Computed values

Formula; System; Theory; Remark; Optical permittivity perpendicular to c; Optical permittivity along c
wz-AlN with a cation-site Lu concentration of 4.17%; stress-free, one quasi-random Al46Lu2N48 cell; DFT-PBEsol; the same calculation in r2SCAN+rVV10 missed its lab check; 4.67; 4.90
wz-AlN with a cation-site Gd concentration of 33.3%; stress-free, one quasi-random Al32Gd16N48 cell; DFT-PBEsol; the same calculation in r2SCAN+rVV10 missed its lab check; 5.95; 6.01
wz-AlN with a cation-site Sc concentration of 12.5%; stress-free, one quasi-random Al42Sc6N48 cell; DFT-HSE06; the same calculation in r2SCAN+rVV10 missed its lab check; 4.37; 4.56
wz-Ga0.75Sc0.25N with a cation-site Y concentration of 12.5%; stress-free, one quasi-random Ga30Sc12Y6N48 cell; r²SCAN+rVV10; this method missed its lab check; 5.89; 6.05
wurtzite GaN with In on 33.3% of the cation sites; (0001) film at +3% biaxial strain, one quasi-random Ga32In16N48 cell; r²SCAN+rVV10; this method missed its lab check; 6.51; 6.51
wurtzite-structure AlN containing 4.17 at.% calcium and 4.17 at.% titanium relative to total cations; stress-free, one quasi-random Al44Ca2Ti2N48 cell; DFT-HSE06; the same calculation in r2SCAN+rVV10 missed its lab check; 4.32; 4.52
wurtzite GaN with Gd on 16.7% of the cation sites; (0001) film at +2% biaxial strain, one quasi-random Ga40Gd8N48 cell; r²SCAN+rVV10; this method missed its lab check; 6.03; 6.01
wurtzite Al0.75Sc0.25N:Si with 18.8% cation-site substitution and 6.25% of cation sites vacant for charge compensation; stress-free, one quasi-random Al24Sc12Si9N48 cell; DFT-PBEsol; the same calculation in r2SCAN+rVV10 missed its lab check; 5.29; 5.58
wurtzite-type GaN; (0001) film at 0% biaxial strain; DFT (LDA); the same calculation in r2SCAN+rVV10 missed its lab check; 5.64; 5.82
wurtzite AlN with Ga on 12.5% of the cation sites and La on 12.5% of the cation sites; stress-free, one quasi-random Al36Ga6La6N48 cell; DFT-r2SCAN; the same calculation in r2SCAN+rVV10 missed its lab check; 5.08; 5.19
wz-AlN with a cation-site Sc concentration of 16.7%; (0001) film at +1% biaxial strain, one quasi-random Al40Sc8N48 cell; r²SCAN+rVV10; this method missed its lab check; 4.61; 4.83
wurtzite GaN with Sr on 4.17% of the cation sites and Si on 4.17% of the cation sites; stress-free, one quasi-random Ga44Sr2Si2N48 cell; DFT (LDA); the same calculation in r2SCAN+rVV10 missed its lab check; 5.74; 5.90
wurtzite-structure AlN containing 4.17 at.% zinc and 4.17 at.% titanium relative to total cations; stress-free, one quasi-random Al44Zn2Ti2N48 cell; DFT-r2SCAN; the same calculation in r2SCAN+rVV10 missed its lab check; 4.41; 4.66
wurtzite AlN with Ca on 16.7% of the cation sites and V on 8.33% of the cation sites; stress-free, one quasi-random Al36Ca8V4N48 cell; r²SCAN+rVV10; this method missed its lab check; 5.17; 5.31
wz-Al0.75Sc0.25N with a cation-site Ga concentration of 8.33%; (0001) film at +2% biaxial strain, one quasi-random Al32Sc12Ga4N48 cell; DFT-PBEsol; the same calculation in r2SCAN+rVV10 missed its lab check; 5.35; 5.66
wz-Al0.75Sc0.25N with a cation-site La concentration of 12.5%; stress-free, one quasi-random Al30Sc12La6N48 cell; DFT-r2SCAN; the same calculation in r2SCAN+rVV10 missed its lab check; 5.44; 5.60
wurtzite-structure AlN containing 8.33 at.% magnesium and 8.33 at.% silicon relative to total cations; (0001) film at -2% biaxial strain, one quasi-random Al40Mg4Si4N48 cell; r²SCAN+rVV10; this method missed its lab check; 4.17; 4.42
wurtzite-structure GaN containing 6.25 at.% magnesium and 2.08 at.% tungsten relative to total cations; stress-free, one quasi-random Ga44Mg3WN48 cell; DFT-PBEsol; the same calculation in r2SCAN+rVV10 missed its lab check; 5.97; 6.23
wurtzite Al0.75Sc0.25N with compensating vacancies on 4.17% of the cation sites and compensating vacancies on 4.17% of the N sites; stress-free, one quasi-random Al34Sc12N46 cell; DFT (LDA); the same calculation in r2SCAN+rVV10 missed its lab check; 5.19; 5.40
wz-AlN with a cation-site Gd concentration of 16.7%; (0001) film at -3% biaxial strain, one quasi-random Al40Gd8N48 cell; DFT (LDA); the same calculation in r2SCAN+rVV10 missed its lab check; 5.22; 5.40
wurtzite-structure AlN containing 8.33 at.% zinc and 8.33 at.% silicon relative to total cations; (0001) film at -1% biaxial strain, one quasi-random Al40Zn4Si4N48 cell; r²SCAN+rVV10; this method missed its lab check; 4.30; 4.54
wz-GaN with a cation-site Sc concentration of 58.3%; stress-free, one quasi-random Sc28Ga20N48 cell; DFT-HSE06; the same calculation in r2SCAN+rVV10 missed its lab check; 5.54; 5.80
wz-GaN with a cation-site B concentration of 25%; stress-free, one quasi-random Ga36B12N48 cell; DFT-PBEsol; the same calculation in r2SCAN+rVV10 missed its lab check; 5.71; 5.98
wz-ZnO with a cation-site Cd concentration of 41.7%; stress-free, one quasi-random Zn28Cd20O48 cell; r²SCAN+rVV10; "this method missed its lab check; the gap is narrow, which makes responses unsure"; 5.64; 5.57